Calculated properties

| Formula | Space group | Theory | Result |
|---|---|---|---|
| Sc₂Ta₃Ge₄ | P2₁/c | r2SCAN | nearest neighbours (Ge–Ge) 2.57 Å; nearest neighbours (Ta–Ge) 2.58 Å; nearest neighbours (Sc–Ge) 2.74 Å |
| Zr₄InC₂Te | P6̄m2 | r2SCAN | absorption of a small sphere in water (400 to 700 nm) 17 μm²/μm³; absorption of a small sphere in water (700 to 1350 nm) 5.9 μm²/μm³ |
| TiMnGa4 | P4/mmm | r2SCAN | plasma frequency 1.20 eV; rms Fermi velocity 2.62 ×10⁵ m/s; resistivity times mean free path 105 ×10⁻¹⁶ Ω m²; lowest plasma frequency 1.06 eV; highest plasma frequency 1.44 eV; resistivity times mean free path along best axis 105 ×10⁻¹⁶ Ω m² |
| CeRhH | Cmc2₁ | r2SCAN | formation energy -0.68 eV/atom |
| Ti4Ta4Mo3 | C2/m | r2SCAN | shear modulus 62.8 GPa; Young's modulus 169 GPa; Poisson ratio 0.34; density 10.7 g/cm³; hydrostatic bulk modulus 180 GPa; universal anisotropy index 0.27 |
| TbRh₄B₄ | P4₂/nmc | r2SCAN | mean Bader charge (Tb) 1.75 e; mean Bader charge (Rh) -0.32 e; mean Bader charge (B) -0.11 e |
| TaRhIrPd | Pmmm | r2SCAN | elastic constant (C44) 169 GPa; elastic constant (C55) 178 GPa; elastic constant (C66) 180 GPa |
| Au₂InSb | R3̄m | r2SCAN | states at the Fermi level 0.44 per eV per atom |